Calculated properties

Task: estimate the r2SCAN+rVV10 result for a single Ni adatom on bare GaAs(110) (remark: the adatom is metastable, as it's lower once it enters or rearranges the surface).
Answer: minimum adatom–Ga distance in the ground-state adsorption geometry 2.11 Å, height h at the preferred adsorption site, above the top atom of the clean surface 0.73 Å, net Bader charge at the lowest-energy adsorption site 0.00 e and size of the adatom's Hirshfeld spin moment at its lowest-energy binding site 0.00 μB